DFT results

cubic Si(100) covered by cubic Cs2PbCl6(111), fit 3 | r2SCAN+rVV10 with HSE06 band edges | hole barrier from Cs2PbCl6 into Si: -2.30 eV | electron barrier from Si into Cs2PbCl6: -0.997 eV
tetragonal CuInSe2(101) covered by tetragonal Rb2HgO2(001) | r2SCAN+rVV10 with HSE06 band edges | hole barrier from Rb2HgO2 into CuInSe2: 0.487 eV | electron barrier from CuInSe2 into Rb2HgO2: 3.14 eV
hexagonal MoTe2(0001) covered by rhombohedral RbLaS2(10-14) | r2SCAN+rVV10 with HSE06 band edges | hole barrier from RbLaS2 into MoTe2: -0.500 eV | electron barrier from MoTe2 into RbLaS2: 1.72 eV
cubic BAs(110) covered by monoclinic HfSe3(001) | r2SCAN+rVV10 with HSE06 band edges | hole barrier from HfSe3 into BAs: -0.296 eV | electron barrier from BAs into HfSe3: -1.22 eV
tetragonal Ga2AsP(001) [zincblende (100)] covered by tetragonal Sr2TiO4(001) | r2SCAN+rVV10 with HSE06 band edges | hole barrier from Sr2TiO4 into Ga2AsP: -2.92 eV | electron barrier from Ga2AsP into Sr2TiO4: -1.14 eV
cubic BaSnO3(100) covered by rhombohedral TlErS2(0001) | r2SCAN+rVV10 with HSE06 band edges (remark: 4f levels left out) | hole barrier from TlErS2 into BaSnO3: 2.70 eV | electron barrier from BaSnO3 into TlErS2: 1.93 eV
tetragonal AgIn5Se8(001) covered by rhombohedral BaTiO3(11-20) | r2SCAN+rVV10 with HSE06 band edges | hole barrier from BaTiO3 into AgIn5Se8: -1.34 eV | electron barrier from AgIn5Se8 into BaTiO3: 1.15 eV
trigonal CaMg2Sb2(0001) covered by cubic CsPbCl3(100) | r2SCAN+rVV10 with HSE06 band edges | hole barrier from CsPbCl3 into CaMg2Sb2: -1.21 eV | electron barrier from CaMg2Sb2 into CsPbCl3: -0.831 eV
P212121 BaSiO3(001) on Pnma Sn2S3(001) | r2SCAN+rVV10 with HSE06 band edges | hole barrier from BaSiO3 into Sn2S3: -2.21 eV | electron barrier from Sn2S3 into BaSiO3: 3.02 eV
Pnnm RuSb2(010) on P63/mmc MoSe2(0001) | r2SCAN+rVV10 with HSE06 band edges | hole barrier from RuSb2 into MoSe2: -0.0340 eV | electron barrier from MoSe2 into RuSb2: -0.914 eV
hexagonal Li3P(10-10) covered by tetragonal Rb2HgO2(101), fit 2 | r2SCAN+rVV10 with HSE06 band edges | hole barrier from Rb2HgO2 into Li3P: -1.89 eV | electron barrier from Li3P into Rb2HgO2: 0.214 eV
Fddd RuAl2(111) on I4/mmm Sr4P2O(001), fit 3 | r2SCAN+rVV10 with HSE06 band edges | hole barrier from RuAl2 into Sr4P2O: 1.65 eV | electron barrier from Sr4P2O into RuAl2: 0.335 eV